Computed values

- gas-phase reaction Sn(NMe2)3(OiPr) → Sn(NMe2)3 + OiPr: CCSD(T)//PBE0-D3(BJ) (remark: not checked against measurements) bond dissociation enthalpy (BDE) at 298 K 325.1 kJ mol⁻¹
- gas-phase reaction GeMe(NMe2)3 → Ge(NMe2)3 + Me: ωB97M(2)//PBE0-D3(BJ) bond dissociation enthalpy (BDE) at 298 K 325.8 kJ mol⁻¹
- gas-phase reaction Ca(dmap)2 → Ca(dmap) + dmap, dmap: 1-dimethylamino-2-propoxo: r2SCAN-D4//PBE0-D3(BJ) (remark: not checked against measurements) bond dissociation enthalpy (BDE) at 298 K 416.3 kJ mol⁻¹
- gas-phase reaction RhCp(CO)2 → RhCp(CO) + CO: r2SCAN-D4//PBE0-D3(BJ) (remark: not checked against measurements; the program warned about an electronic state; a ground state's spin is unsure) bond dissociation enthalpy (BDE) at 298 K 252.9 kJ mol⁻¹
- the gas-phase reaction GeMe2F2 → GeMe2F + F: CCSD(T)//PBE0-D3(BJ) bond dissociation enthalpy (BDE) at 298 K 561.2 kJ mol⁻¹
- the gas-phase reaction Ta(NEt)(OEt)3 → Ta(NEt)(OEt)2 + OEt: ωB97M(2)//PBE0-D3(BJ) (remark: not checked against measurements) bond dissociation enthalpy (BDE) at 298 K 474.5 kJ mol⁻¹
- gas-phase reaction Ti(nPr)(NMe2)3 → Ti(NMe2)3 + nPr: r2SCAN-D4//PBE0-D3(BJ) bond dissociation enthalpy (BDE) at 298 K 246.8 kJ mol⁻¹
- gas-phase reaction InCl2(StBu) → InCl2 + StBu: CCSD(T)//PBE0-D3(BJ) (remark: not checked against measurements) bond dissociation enthalpy (BDE) at 298 K 283.9 kJ mol⁻¹
- the gas-phase reaction Cd(OMe)2 → Cd(OMe) + OMe: ωB97M-V//PBE0-D3(BJ) (remark: not checked against measurements) bond dissociation enthalpy (BDE) at 298 K 271.2 kJ mol⁻¹, Gibbs free energy of reaction at 298 K and 1 bar 223 kJ mol⁻¹, Gibbs free energy of reaction at 500 K and 1 bar 188 kJ mol⁻¹, Gibbs free energy of reaction at 700 K and 1 bar 154 kJ mol⁻¹
- gas-phase reaction GeCl3(NiPr2) → GeCl3 + NiPr2: ωB97M-V//PBE0-D3(BJ) (remark: not checked against measurements) bond dissociation enthalpy (BDE) at 298 K 293.4 kJ mol⁻¹, Gibbs free energy of reaction at 298 K and 1 bar 234 kJ mol⁻¹, Gibbs free energy of reaction at 500 K and 1 bar 192 kJ mol⁻¹, Gibbs free energy of reaction at 700 K and 1 bar 151 kJ mol⁻¹
- the gas-phase reaction HfCl3(NHiPr) → HfCl3 + NHiPr: CCSD(T)//PBE0-D3(BJ) (remark: not checked against measurements) bond dissociation enthalpy (BDE) at 298 K 436.3 kJ mol⁻¹
- gas-phase reaction CrI3 → CrI2 + I: PBE0-D3(BJ) bond dissociation enthalpy (BDE) at 298 K 155.4 kJ mol⁻¹, molar reaction entropy Δ_rS_m at 298 K and 1 bar 131 J/(mol K)